DFT results

## orthorhombic magnesium metastannate (Pbca, no. 61)
DFT-r2SCAN results
highest Γ-point phonon frequency without LO–TO splitting: 813 1/cm
IR intensity ratio I<sub>max</sub>(770–1250 cm⁻¹)/I<sub>total</sub>(full spectrum): 1 %
maximum IR mode intensity (770–1250 cm⁻¹): 42 km/mol per formula unit
volume-normalised total infrared band strength in the range 770–1250 cm⁻¹: 1.18 km/mol per Å³
wavenumber of the most intense infrared band in the 770–1250 cm⁻¹ region: 784 1/cm

## Ag2InGaS4 (I-4)
r2SCAN's bands fitted to HSE06's (with spin-orbit coupling) results
E<sub>g</sub> used (HSE06+SOC): 1.83 eV

## monoclinic InTeS (P2<sub>1</sub>/c, no. 14)
HSEsol results
cell volume per atom: 27 A^3/atom

## Cd2B2O5 (P-1)
DFT-HSE06 results
calculated direct gap E<sub>g</sub>^dir: 4.34 eV
calculated density: 5.10 g cm⁻³
decomposition energy ΔE<sub>d</sub> (compound minus competing phases): -3 meV/atom